Relaxed structures from a DFT study of these cases:
- bulk tetragonal (P4mm) PbZr0.5Ti0.5O3; ordered alloy, stress-free
- bulk CsCl-type NiAl; stress-free
- a shorted capacitor of tetragonal (P4mm) PbZr0.5Ti0.5O3 (001) between Ni-ended NiAl(001) electrodes; 17 cation planes thick, ending in PbO, ordered alloy, CsCl-type NiAl strained to fit the film, abrupt single-domain model

They can include metastable forms, forms that only their symmetry keeps from distorting, and reference structures, such as a clean host or a free molecule. Many lattices were held, and may come from another functional. Learned potentials proposed many of the starting structures, and made any amorphous part.

A periodic stack of film and electrode (12 Al, 16 Ni, 50 O, 18 Pb, 8 Ti and 8 Zr atoms), relaxed in r2SCAN+rVV10 with its third lattice vector free:
112
Lattice="5.6398 0 0 0 5.6398 0 0 0 46.878" pbc="T T T"
Pb 0 0 0.055
Pb 2.82 2.82 0.055
O 1.36 1.46 1.581
O 4.28 1.46 1.581
O 1.36 4.18 1.581
O 4.28 4.18 1.581
Zr 2.82 0 1.828
Ti 0 2.82 1.923
O 0 2.82 3.686
O 2.82 0 3.831
Pb 0 0 4.214
Pb 2.82 2.82 4.214
O 1.362 1.458 5.786
O 4.278 1.458 5.786
O 1.362 4.181 5.786
O 4.278 4.181 5.786
Zr 2.82 0 6.082
Ti 0 2.82 6.154
O 0 2.82 7.916
O 2.82 0 8.078
Pb 0 0 8.447
Pb 2.82 2.82 8.447
O 1.362 1.458 10.022
O 4.278 1.458 10.022
O 1.362 4.181 10.022
O 4.278 4.181 10.022
Zr 2.82 0 10.323
Ti 0 2.82 10.392
O 0 2.82 12.154
O 2.82 0 12.32
Pb 0 0 12.687
Pb 2.82 2.82 12.687
O 1.362 1.458 14.262
O 4.278 1.458 14.262
O 1.362 4.181 14.262
O 4.278 4.181 14.262
Zr 2.82 0 14.565
Ti 0 2.82 14.633
O 0 2.82 16.394
O 2.82 0 16.561
Pb 0 0 16.927
Pb 2.82 2.82 16.927
O 1.362 1.458 18.503
O 4.278 1.458 18.503
O 1.362 4.181 18.503
O 4.278 4.181 18.503
Zr 2.82 0 18.805
Ti 0 2.82 18.874
O 0 2.82 20.636
O 2.82 0 20.802
Pb 0 0 21.168
Pb 2.82 2.82 21.168
O 1.362 1.458 22.744
O 4.278 1.458 22.744
O 1.362 4.181 22.744
O 4.278 4.181 22.744
Zr 2.82 0 23.046
Ti 0 2.82 23.113
O 0 2.82 24.876
O 2.82 0 25.042
Pb 0 0 25.406
Pb 2.82 2.82 25.406
O 1.362 1.458 26.983
O 4.278 1.458 26.983
O 1.362 4.181 26.983
O 4.278 4.181 26.983
Zr 2.82 0 27.292
Ti 0 2.82 27.35
O 0 2.82 29.112
O 2.82 0 29.287
Pb 0 0 29.628
Pb 2.82 2.82 29.628
O 1.362 1.458 31.194
O 4.278 1.458 31.194
O 1.362 4.182 31.194
O 4.278 4.182 31.194
Zr 2.82 0 31.553
Ti 0 2.82 31.562
O 0 2.82 33.348
O 2.82 0 33.58
Pb 0 0 33.707
Pb 2.82 2.82 33.707
Ni 2.82 0 35.715
Ni 0 2.82 35.838
Ni 0 0 36.14
Ni 2.82 2.82 36.14
Al 1.414 1.406 37.325
Al 4.226 1.406 37.325
Al 1.414 4.234 37.325
Al 4.226 4.234 37.325
Ni 0 0 38.836
Ni 2.82 0 38.834
Ni 2.82 2.82 38.836
Ni 0 2.82 38.861
Al 1.413 1.407 40.268
Al 4.227 1.407 40.268
Al 1.413 4.233 40.268
Al 4.227 4.233 40.268
Ni 0 0 41.697
Ni 2.82 0 41.749
Ni 0 2.82 41.741
Ni 2.82 2.82 41.697
Al 1.413 1.407 43.167
Al 4.227 1.407 43.167
Al 1.413 4.233 43.167
Al 4.227 4.233 43.167
Ni 0 0 44.392
Ni 2.82 2.82 44.392
Ni 2.82 0 44.644
Ni 0 2.82 44.599
O 0 2.82 46.377
O 2.82 0 46.486
